First-principles data

crystal & space group & functional & remark & ΔH_mix relative to NbFe3 (Pm-3m) and TaFe3 (Pm-3m) [meV atom⁻¹] \\
\hline
ordered Ta0.5Nb0.5Fe3 & P4/mmm & r2SCAN meta-GGA & doubtful: it includes the strain energy of another functional's geometry & 0.096 \\